{"compound": "Sn3As4", "space_group": "R-3m", "system": "start: r²SCAN", "method": "G0W0 from r2SCAN", "lifetime of electrons at 2 eV by G0W0 [fs]": 11.0, "inelastic mean free path of electrons at 2 eV by G0W0 [nm]": 10.5, "lifetime of holes at 2 eV by G0W0 [fs]": 11.8, "inelastic mean free path of holes at 2 eV by G0W0 [nm]": 9.7, "inelastic mean free path of electrons at 5 eV by G0W0 [nm]": 2.4}